LuScN2 (R-3m) by r2SCAN meta-GGA → volume 12 Å3/atom